1. MgGe2Zn2O5 (R3m): DFT-LDA (remark: doubtful: the gap is so narrow that the bands may be inverted) mean electron effective mass 0.84 m_e
2. Mg2Zn2CdS2Te3 (Cm): DFT-LDA mean electron effective mass 0.12 m_e
3. Sn<sub>2</sub>GeSTe<sub>2</sub> (P3m1): DFT (r2SCAN) mean electron effective mass 0.24 m_e
4. Mg2In2Se5 (P-3m1): r2SCAN+D3(BJ) mean electron effective mass 0.15 m_e
5. InLiCs<sub>2</sub>I<sub>4</sub> (P2/m): mBEEF (remark: doubtful: it relaxed to a cell whose proportions differ from the given one's by over 8%) mean electron effective mass 0.75 m_e
6. Tl<sub>2</sub>MgSiS<sub>4</sub> (I-42m): DFT (PBEsol) mean electron effective mass 0.29 m_e
7. ZnCd<sub>3</sub>RbPAs<sub>2</sub> (Pmm2): hybrid DFT (HSE06) mean electron effective mass 0.18 m_e
8. BaSrPtO3 (C2/m): DFT (PBEsol) (remark: doubtful) mean electron effective mass 0.42 m_e
9. AlIn<sub>2</sub>Cu<sub>3</sub>O<sub>6</sub> (C2/m): DFT (r2SCAN) mean electron effective mass 0.54 m_e
10. Mg<sub>2</sub>BaS<sub>3</sub> (P-3m1): DFT (r2SCAN) mean electron effective mass 0.51 m_e
11. ZnCd<sub>2</sub>Mg<sub>3</sub>Te<sub>6</sub> (P3m1): DFT (r2SCAN) mean electron effective mass 0.16 m_e
12. Zn3CdO2SeS (P1): r2SCAN+D3(BJ)-ATM mean electron effective mass 0.14 m_e